MgCu2GeSe4 (space group I-42m) | DFT-PBEsol | average volume per atom 22.3 Å³ per atom
Sr6CuAg5Zn6 (space group P-62m) | DFT-PBEsol | average volume per atom 23.3 Å³ per atom
KGaSe2 (space group C2/c) | DFT-PBEsol | average volume per atom 29.1 Å³ per atom
Hf4NbW3C6 (space group P1) | DFT-PBEsol | average volume per atom 12.6 Å³ per atom